DFT results

Compound; Symmetry; Case; Theory; Remark; Result
bare (100)-oriented MgO surface; -; one impact of a neutral 5 eV H atom, incident along the normal, on a line that passes 1.09 Å from O at the top and 1.11 Å from Mg at the top, slab at 0 K; r2SCAN molecular dynamics; "not checked against measurements; one trajectory, not a mean"; "relaxed depth of the H that stays (below the host's highest atom, negative above it) 1.2 Å; number of the slab's bonds left broken (between the atoms that remain, after relaxing) 1; number of new bonds in the slab (between the atoms that remain, after relaxing) 0.00"
bare β-Ga2O3(010); -; ordered monolayer of the amine C4H11N (R-NH2 → RNH2*, R = butyl), grafting density 4.37 molecules/nm², 3 per simulation cell; optB88-vdW on rev-vdW-DF2 geometries; "not checked against measurements; the uncoated surface has a lower, rebuilt form; includes a rearrangement of the surface"; reaction energy per molecule (from the uncoated surface and the gas, negative if favourable) -2.05 eV
gas-phase reaction Hf(MeCp)2(CH3)2 + SiF(OH)(OSiH3)2 → Hf(OSiF(OSiH3)2)(MeCp)(CH3)2 + MeCpH; -; "second reactant: a molecular model of a silanol beside a fluoride; surface modeled: silica; MeCpH: 1-methylcyclopentadiene"; PW6B95-D3(BJ)//ωB97X-D3(BJ); not checked against measurements; reaction enthalpy at 298 K -11.3 kJ/mol
the reaction CoCl2* → CoCl* + Cl* on Al/Co-terminated CoAl(110) precovered with 17.6 Co per nm²; -; 0.91 nm² cell; harmonic transition-state theory on RPBE//rev-vdW-DF2; "may include the slab's own magnetism; it may split as it lands; the barrier may be too high, as the path starts above the reactants' lowest state"; "log10 of the forward rate constant in s⁻¹ (200 °C) 7.8; log10 of the forward rate constant in s⁻¹ (300 °C) 8.6; log10 of the forward rate constant in s⁻¹ (400 °C) 9.2"
CuCl(110) slab; -; reaction Cu(NH3)2* + Cl* → Cu vacancy + CuCl(NH3)2(g) at a top Cu atom (originally bonded to 3 Cl), 1.60 nm² supercell; HSE06-D3(BJ)//r2SCAN+rVV10; "not checked against measurements; a state is an ion pair, not a neutral adsorbed molecule; the whole slab distorted, so it may not be the real surface"; desorption energy of the etch product 2.62 eV
(110)-oriented InP with a clean surface; -; "etch step *InCl + HCl(g) → *InCl-Cl + H (on 1 P), where Cl is shared with In (HCl splitting its H-Cl bond; once the site has reacted with 1 HCl), 1.47 nm² supercell"; r2SCAN+rVV10; -; zero-point correction to the adsorption energy before reaction 0.03 eV
wurtzite AlN; P6_3mc; (Zr(Al)–v(N)) defect complex, charge -1, spin 1/2, about Cs symmetry, nucleus: Al with 4 N at 1.87 to 1.90 Å, 5.3 Å from the atom with the most spin, mean of 2 alike; HSE06; the isotropic part lacks core polarization; "isotropic ²⁷Al hyperfine coupling a 27.7 MHz; axial ²⁷Al hyperfine coupling b (A∥ = a + 2b) 1.85 MHz"
cubic Sc2O3; -; (Zr(Sc)–H(i)) defect complex, most stable geometry for each charge state; DD-r2SCAN; "the pair may not be bound; not checked against measurements"; "transition level above valence band (+2/0) 3.94 eV; pressure coefficient of the transition level's height above the valence band (+2/0) -3 meV/GPa; pressure coefficient of the transition level's depth below the conduction band (+2/0) 11 meV/GPa"
interstitial hydrogen near the interface between Si2N2O and Si(001); -; interface 2, 0.1 Å deep in a-Si2N2O, charge +1 with 1 N neighbours, charge -1 with 1 Si neighbours, Fermi energy at the silicon valence-band top, H2-molecule reservoir; HISS; "one site in one model; not checked against measurements"; formation energy (charge 0) 1.18 eV
beta-Si3N4; P63/m; Ir on Si's site, charge +1, no free-carrier scattering, 1e20 defects/cm³, averaged over directions; HSE06 (partly with r2SCAN force constants) + T-matrix and Boltzmann transport; "the same calculation in r2SCAN missed its lab check on dopants that give free carriers; the defect's scattering is probably a little low; this method makes the pure crystal's conductivity far too high"; lattice thermal conductivity at 300 K (with only the defect's force-constant change) 90.8 W/(m K)
(0001)-oriented α-Al2O3 with a hydroxylated surface (15.3 bridging OH sites/nm²); -; band of the O-H stretch of weakly hydrogen-bonded OH bonded to two Al and Mo (one mode per cell) at the reacting site before the step O-H* + (O)2MoF4* → (O)3MoF3* + HF (earlier: MoF6 binds at O-H and loses F as HF, then the grafted group loses F as HF to another O-H), 1.4 nm² surface cell; r2SCAN+rVV10; -; "mean length of the stretching bonds 0.963 Å; Cartesian force constant between the bond's two atoms (along the bond) 48.4 eV/Å²; hydrogen-bond length from H to O 2.30 Å"
GaMe3 adsorbed on bare TiC(100); -; coverage 0.82 per nm², intact; r2SCAN+rVV10; "this method missed its lab check; at best metastable, as a reacted form is lower in r2SCAN+rVV10"; adsorption energy (negative if bound) -1.54 eV
a-InGaO (In:Ga = 3:1); -; "In atom (bonded to 5 O; 3.84 Å from the defect) at interstitial H (charge -1; as a hydroxyl; nearest metals In at 2.4 Å, Ga at 2.6 Å, In at 2.6 Å, In at 2.7 Å and In at 2.8 Å)"; r2SCAN; "not checked against measurements; a learned potential made the glass; it may ionize in a larger cell; metals trap two of the electrons, and in HSE06 such forms are almost never as stable as charge +1; without the cell's charged background, about 0.2 eV higher per unit of positive charge; with the core hole its sign may differ"; "initial-state In 1s binding-energy shift (relative to its element's mean in the defect-free film) -0.05 eV; initial-state In 1s binding-energy shift (relative to the same atom without the defect) 0.06 eV"
In-Ga-Zn oxide (amorphous, 2:3:1 metal atomic ratio); -; O atom (neighbours Ga at 1.81 Å (which has 5 O), Ga at 1.83 Å (5 O), In at 2.09 Å (6 O)), no defects, quench #6, broadening = 1 eV, energy calibrated to expt. ZnO peak; r2SCAN with a full core hole; "not checked against measurements; a learned potential made the glass"; "peak cross-section of the O K-edge absorption (1st of 3 peaks) 0.83 Mb; peak cross-section of the O K-edge absorption (2nd of 3 peaks) 0.88 Mb; peak cross-section of the O K-edge absorption (3rd of 3 peaks) 0.78 Mb"
Al vacancy near the interface of a Si3N4 layer on the polar faces of Al0.25Ga0.75N; -; 5.8 Å into the Al0.25Ga0.75N from interface 1, the metal face, (0001), of Al0.25Ga0.75N against Si3N4, site bonded to 4 N; HSE06; "one site in one model; the defect moves or rebonds away from this site; this method missed its lab check"; isotropic N-14 hyperfine coupling of the atom with the most spin (charge state +2) 66.7 MHz
adsorption structure of WF6 on bare, non-hydroxylated m-ZrO2(001); -; coverage 0.93 per nm², reacted: split into WOF4 (with O from the surface, on O and Zr) and 2 × F (on Zr), 2 W-F bonds opened; rev-vdW-DF2//r2SCAN+rVV10; "not checked against measurements; the surface is metastable, as it has a lower form; other products may be lower"; reactive adsorption energy from the gas (negative if exothermic) -4.70 eV
an O vacancy near the interface of amorphous La2O3 on amorphous HfO2; -; 4.3 Å into the amorphous HfO2 from interface 1, at a site bonded to 3 Hf; TASK; "one site in one model; a nearby site is lower; a lower state of another sort isn't counted; includes a wider rearrangement of the stack; a lower structure may be missing; the same calculation in HSE06 missed its lab check"; transition level above valence band of amorphous La2O3 (+2/+1) 1.51 eV
free-standing (101) slab of nonpolar orthorhombic (Pbcn) Hf0.5Zr0.5O2 with 8 cation layers; -; Miller indices referred to a 4.9 × 5.7 × 5.2 Å cell, alternating Hf and Zr planes, 2 H2O adsorbed per 41 Å² cell on each surface; r2SCAN+rVV10; "this method missed its lab check; the bare film is only metastable; it may have no barrier to the lower form; only metastable"; energy change from the bare film (per H2O taken up, negative if favorable) -1.772 eV
rock salt AlN with Ca on 4.17% of the cation sites and Sn on 4.17% of the cation sites; -; stress-free, one quasi-random Al44Ca2Sn2N48 cell; r2SCAN+rVV10; -; volume per cation site 17.26 Å³
reaction of the F⁻ anion with Al(OH)F(H2O)–NHAl(OH)2(H2O) (model compound for AlN) that cleaves the Al–N linkage in water; -; 3 additional explicit H₂O, etchant at 1 mol L⁻¹, path starting with binding of the new group at the metal center; LC-ωPBE-D3(BJ)/SMD//B3LYP-D4; "this method missed its lab check; the change with temperature is unreliable; the metal has fewer neighbors than in many solids, so may react far more easily than its film; the metal may hold too few waters; ωB97M-V's barriers on metals are below measured ones; forms with a further bridge, which can be much lower, were left out"; log10 of the Eyring rate per bond in s⁻¹ (80 °C, 1 mol/L of etchant) 5.6
otherwise clean Si(001)-2×1, with its top layer of Ge; -; "reaction SiHCl* → SiCl* + H* (decomposition of an adsorbed fragment; the group's H moves to a surface Ge atom that is bonded to its site) bridging neighbouring atoms of two dimers in one row (Ge and Ge), 2.36 nm² cell"; transition-state theory on HSE06-D3(BJ)//r2SCAN+rVV10; "r2SCAN+rVV10 missed its lab check on barriers; the reference surface relaxed to a lower form"; "log10 of the rate constant of crossing the barrier in s⁻¹ (400 °C) 6.0; log10 of the rate constant of crossing the barrier in s⁻¹ (600 °C) 7.7; log10 of the rate constant of crossing the barrier in s⁻¹ (800 °C) 8.8; log10 of the rate constant of crossing the barrier in s⁻¹ (1000 °C) 9.6"
3-atom rhodium cluster adsorbed on θ-TaN(0001) whose next N sites are all filled by NH; -; best structure from the search, no reaction with the substrate; PBEsol; "the same calculation in r2SCAN+rVV10 missed its lab check; a much lower form counts as reacted only by a slightly stretched bond; the intact adatom is only metastable; rests on an intact structure that is metastable against reacting with the surface; an idealized termination"; energy to detach one atom as an isolated adatom 4.46 eV
aqueous cleavage of the Ge-O bond of Ge(GeH3)(OH)2-OGeH3 (a cluster model of germanium's native oxide) by water; -; pure water, 3 explicit water molecules added, via the associative pathway; ωB97M-V/SMD//B3LYP-D4; this method missed its lab check; "electronic energy of the reactant complex relative to the separated reactants -43.2 kJ/mol; electronic energy of the first transition state relative to the separated reactants (Ge-O forms and 2 H transfers) 35.7 kJ/mol; electronic energy of the intermediate relative to the separated reactants (adduct) -12.9 kJ/mol; electronic energy of the second transition state relative to the separated reactants (Ge-O breaks) -11.7 kJ/mol; electronic energy of the product complex relative to the separated reactants -31.7 kJ/mol"
gas-phase ion-pair formation e⁻ + PtHMe(cod) → PtH(cod)⁺ + CH3⁻ + e⁻; -; cod: 1,5-cyclooctadiene; B2GP-PLYP-D3(BJ)//ωB97X-D3(BJ); not checked against measurements; thermochemical threshold energy at 0 K 9.20 eV